Computed values

Task: estimate the r²SCAN result for an O atom (bonded to 3 Ga; 3.54 Å from the defect) at an O vacancy holding one H (charge +1; as H on metal; the missing O was bonded to 3 Ga; nearest metals Ga at 1.8 Å, Ga at 1.8 Å, Ga at 2.0 Å, Zn at 2.9 Å and Ga at 3.0 Å) in a-GaZnO (Ga:Zn = 5:1) (remark: not checked against measurements; a learned potential made the glass; without the cell's charged background, about 0.2 eV higher per unit of positive charge; with the core hole its sign may differ).
Answer: O 1s XPS binding energy shift (initial-state approximation) referenced to the mean of all O sites in the defect-free film -0.34 eV and initial-state chemical shift of the O 1s XPS binding energy from the same atom's defect-free value 0.01 eV

Q: What does optB88-vdW//rev-vdW-DF2 give for the reaction ScCp2* → Sc(Cp)* + (Cp)* on Sc/Si-terminated ScSi(010) (axes c < a < b) (remark: the same calculation in rev-vdW-DF2 missed its lab check; DFT didn't follow the whole path)?
A: The forward barrier E$_a$,fwd, referenced to the adsorbed reactant is 1.18 eV.

Task: estimate the optB88-vdW//rev-vdW-DF2 result for Pt adatom bearing a cyclic CCHCHCHCH ligand on Pt(111) (remark: the same calculation in rev-vdW-DF2 missed its lab check; an adsorbate's ring lies on the surface, and has nearly left its metal).
Answer: formation energy relative to Pt(s), CH$_4$(g) and H$_2$(g) 5.76 eV

Q: What does r2SCAN on r2SCAN+rVV10 geometries give for a C atom (in CH3; bonded to 3 H, and to Ag of the surface) of the adsorbed product of the step AlMe3 → AlMe2* + Me* on clean Ag(111) (coverage 0.87 per nm²) (remark: the product may have lower forms)?
A: The C Bader charge (ground state) is -0.22 e, the QTAIM charge of C in the presence of the core hole, including the hole's charge is -1.16 e and the number of electrons gained by the adsorbate on core-hole formation from Bader analysis, which overestimates the charge transfer is 0.73.

Task: estimate the DD-RSH-CAM result for Ir replacing Al (IrAl) in Al$_8$SbAs$_7$ in F-43m, no. 216 (an ordered alloy, on the 16e site with 3 As + 1 Sb neighbours at a mean 2.49 Å) (remark: a charge may not be stable).
Answer: highest stable charge state 2 e

Task: estimate the HSE06 on r2SCAN geometries result for a Zn atom (neighbours O at 1.96, 1.97, 2.04 and 2.05 Å; nearest metal Zn at 2.65 Å; 3.93 Å from the defect) at an O vacancy (charge +2; the missing O was bonded to 2 Ga and 1 Zn; nearest metals Ga at 3.0 Å, Zn at 3.0 Å, Ga at 3.0 Å, Ga at 3.0 Å and Ga at 3.7 Å) in a-GaZnO (Ga:Zn = 1:1) (remark: such values missed their lab check; a learned potential made the glass; includes a lasting rearrangement of the glass).
Answer: C_Q (e²qQ/h) of ⁶⁷Zn -17.8 MHz and EFG asymmetry parameter η 0.74

Q: What does GGA-PBEsol give for the band of the antisymmetric Ge-H stretch of GeH2 bonded to Ge and Si (one mode per cell) at the reacting site after the step Ge2H6(g) → Ge2H5* + H* (at neighbouring atoms of two dimers in one row (bare Si and bare Si)) on clean Si(001)-2×1 (2.4 nm² cell) (remark: not checked against measurements; the product may have lower forms)?
A: The IR intensity per cell with the field normal to the surface is 0.8 km/mol.

Task: estimate the HSE result for Al on Hf's site next to Ta on Hf's site in monoclinic HfO2 in P21/c (charge -1, spin 1/2, about C1 symmetry, nucleus: Hf with 7 O at 2.04 to 2.27 Å, 3.45 Å from the atom with the most spin) (remark: hardly checked against measurements for such a metal; the isotropic part lacks core polarization).
Answer: smallest-magnitude principal value of the ¹⁷⁷Hf hyperfine tensor 6.85 MHz, principal component of A(¹⁷⁷Hf) with the second-largest magnitude 7.10 MHz and ¹⁷⁷Hf A-tensor eigenvalue of largest magnitude 7.74 MHz

Task: estimate the r2SCAN + harmonic transition-state theory result for interstitial O diffusion in Ta$_4$N$_5$ in I4/m, no. 87 (in the slowest direction, within the (001) plane) (remark: not checked against measurements; most of the impurity would be trapped at vacancies, so a measured diffusivity would be lower).
Answer: log₁₀ D (D in m²/s) at 100 °C -39.7, log₁₀ D (D in m²/s) at 400 °C -24.8, log₁₀ D (D in m²/s) at 800 °C -17.9, apparent activation energy of the diffusion coefficient at 400 °C 2.47 eV and log10 of the diffusion pre-exponential factor D$_0$ (m²/s) at 400 °C -6.3

Q: What does HSE give for interstitial O near the interface of SiO2 on the polar faces of Al0.25Ga0.75N (5.1 Å into the Al0.25Ga0.75N from interface 2, the N face, (000-1), of Al0.25Ga0.75N against SiO2, bonded to 2 Al + 2 Ga at charge +2, bonded to 3 Al at charge -2, Fermi level at the VBM of Al0.25Ga0.75N, against O2 molecules) (remark: one site in one model; includes a wider rearrangement of the stack; the defect moves or rebonds away from this site; not checked against measurements)?
A: The formation energy (q = +2) is -1.90 eV and the formation energy (q = +1) is -0.75 eV.

Q: What does HSE give for C on O's site in rutile SnO2 in P42/mnm (charge +3, spin 1/2, about C1 symmetry, nucleus: C with 2 O at 1.37 to 1.38 Å and 1 Sn at 2.18 Å, part of the defect and with the most spin) (remark: this charge is never the stable one; a lower, rearranged state exists)?
A: The ¹³C isotropic hyperfine parameter a$_{iso}$ is 101 MHz, the axial component b of the carbon-13 hyperfine tensor (A∥ = a + 2b) is 51.9 MHz, the atomic spin population (Voronoi partitioning) is 0.491 electrons, the s contribution to the site's PAW-sphere spin magnetisation is 0.023 electrons and the spin-up minus spin-down p occupation in the atom's PAW sphere is 0.257 electrons.

Q: What does PBEsol ΔSCF on r2SCAN+rVV10 geometries give for a surface In atom (bonded to 3 P, and to C of the adsorbate; level with the adsorbate-free surface's top heavy atom) beside the adsorbed product of the step ZnEt2 → ZnEt* + Et* on clean InP(110) (coverage 0.68 per nm²) (remark: its lab check passed, but had no case like this; its calibration, in a metal, may not carry over; the product may have lower forms)?
A: The In 3d5/2 BE (vs. E$_{vac}$ of the adsorbate-free surface, one-point calibration to experiment) is 448.83 eV.